Simulation summary

Q: What does DFT (r2SCAN) give for Zr5C4O (R-3m)?
A: The formation energy is -1.39 eV per atom.